DFT results

InAuPdTi (space group No. 216) by r²SCAN -> reflectivity (450 nm) 45 %, reflectivity (550 nm) 46 %, reflectivity (633 nm) 40 %, reflectivity (650 nm) 39 %
Ag8BaAs4 (space group No. 87) by r²SCAN -> real part of the relative permittivity at 633 nm 7.7, imaginary relative permittivity (2nk) at 633 nm 13
Na3La2PaS6 (space group C2/m) by r²SCAN -> DOS(EF) (with SOC) 0.56 per eV per atom
CoRbSeCl6 (space group No. 1) by r²SCAN+U+rVV10 -> me* (3° from [10−1]) 2.1 mₑ, me* (12° from [1−11]) 25 mₑ, me* (27° from [011]) 36 mₑ
Na8P2S (space group No. 12) by r²SCAN -> mean Bader effective charge QB of Na 0.79 e, mean Bader effective charge QB of P -2.29 e, mean Bader effective charge QB of S -1.72 e
Gd2GeI2 (space group No. 164) by r²SCAN+rVV10 -> Gd–Ge nearest-neighbor distance 2.92 angstrom, Gd–I nearest-neighbor distance 3.17 angstrom
Al6Hf2Sc (space group No. 191) by r²SCAN -> C_abs/V of a small sphere in water (400–700 nm) 10 μm²/μm³, C_abs/V of a small sphere in water (700–1350 nm) 5.3 μm²/μm³
PuS2Cl2 (space group C2/m) by r²SCAN+rVV10 -> mean Bader effective charge QB of Pu 2.05 e, mean Bader effective charge QB of S -0.38 e, mean Bader effective charge QB of Cl -0.64 e
CaInTe2 (space group P4/mmm) by r²SCAN+rVV10 -> average volume of calcium atoms by Bader partitioning 14.6 Å³, average volume of indium atoms by Bader partitioning 23.8 Å³, average volume of tellurium atoms by Bader partitioning 43.0 Å³
ScTlNa2Br6 (space group No. 146) by r²SCAN+rVV10 -> mean Bader effective charge QB of Na 0.88 e, mean Bader effective charge QB of Tl 0.70 e, mean Bader effective charge QB of Sc 1.94 e, mean Bader effective charge QB of Br -0.73 e
Rh4TiHf3 (space group No. 123) by r²SCAN -> DOS(EF) (with SOC) 0.89 per eV per atom, cohesive energy including spin-orbit coupling 6.31 eV atom⁻¹
MnMgB2O5 (space group No. 2) by r²SCAN+U -> electric field gradient Vzz at Mg 0.92 ×10²¹ V/m², EFG asymmetry (Mg) 0.14, unsigned quadrupole coupling constant (QCC) of Mg 4.43 MHz, highest pure quadrupole resonance frequency of magnesium 1.32 MHz, electric field gradient Vzz at Mn 2.46 ×10²¹ V/m², EFG asymmetry (Mn) 0.16
Sc3NiAl5 (space group P-62m) by r²SCAN -> CIE 1976 lightness 79, CIE a* -1, b* 6, C* (CIELAB color) 6
SnGeF6 (space group No. 225), 119Sn Mössbauer parameters by r²SCAN -> δ(Sn) relative to CaSnO3 or SnO2 4.70 mm/s, Sn quadrupole splitting 0.00 mm/s
InCsO2 (space group No. 33) by r²SCAN -> hole effective mass along [100] 4.2 mₑ, effective hole mass parallel to b 8.4 mₑ, mh* (∥ c) 11 mₑ
Nb2LaRb2O7 (space group No. 63) by r²SCAN -> calculated bandgap energy 0.0 eV
Mg2LiRbCl6 (space group No. 15) by r²SCAN+rVV10 -> electron m* at 2° relative to the c axis 0.45 mₑ, conduction-band effective mass normal to that direction 0.52 mₑ
KAg3MnC6N6 (space group No. 149) by r²SCAN shifted to the HSE06 gap -> ordinary refractive index at 589 nm 1.78, index of refraction for c-polarized light (589 nm) 1.89
NaCl-type BiSc by r²SCAN+rVV10 -> CIE 1976 lightness 74, CIE a* 1, b* -1, C* (CIELAB color) 1
CoLuGe (space group No. 62) by r²SCAN -> elastic stiffness C11 199 GPa, elastic stiffness C12 42.1 GPa, elastic stiffness C13 62.5 GPa, elastic stiffness C22 221 GPa, elastic stiffness C23 85.3 GPa, elastic stiffness C33 172 GPa
TiCe3K3S8 (space group No. 166) by r²SCAN+rVV10 -> Fermi-level density of states 0.53 per eV per atom
RbSrTiBr6 (space group Cc) by r²SCAN+U+rVV10 -> Rb 4p electron count per atom (filled states) 6.0, mean energy of the filled rubidium 4p states measured from the valence band edge -10.06 eV, Ti 3d electron count per atom (filled states) 2.4, mean energy of the filled titanium 3d states measured from the valence band edge -2.12 eV, Br 4p electron count per atom (filled states) 5.6, mean energy of the filled bromine 4p states measured from the valence band edge -2.41 eV
Ti5Rh6Pd (space group Immm) by r²SCAN -> average volume of titanium atoms by Bader partitioning 9.3 Å³, average volume of rhodium atoms by Bader partitioning 18.7 Å³, average volume of palladium atoms by Bader partitioning 16.8 Å³
CuFe3 (space group No. 65) by r²SCAN -> magnetization 2.01 T, spin polarization at the Fermi level -39 %
ZnAu2Ag (space group No. 123) by r²SCAN -> shear elastic modulus 23.9 GPa, modulus of elasticity in tension 67.4 GPa, Poisson's ratio (μ) 0.41, mass density 14.3 g/cm³, K 130 GPa, universal anisotropy index (5G_V/GR + KV/KR − 6) 3.9
MgAtBr (space group C2/m) by r²SCAN+rVV10 -> heat of formation -1.3 eV atom⁻¹
PuSbSe (space group No. 129) by r²SCAN+rVV10 -> nearest-neighbour Sb–Sb distance 2.95 angstrom, Pu–Se nearest-neighbor distance 2.98 angstrom
AgCuIn2Sn2S8 (space group Imm2) by r²SCAN -> volume 22 Å^3/atom
Sn3SbSe6 (space group No. 11) by HSE -> calculated bandgap energy 0.0 eV
TiTa2B2 (space group P4/mbm) by r²SCAN -> B0 247 GPa
GaBa2LiO4 (space group No. 11) by HSE -> calculated bandgap energy 5.2 eV
Zr2ThF12 (space group No. 12) by r²SCAN -> heat of formation -4.2 eV atom⁻¹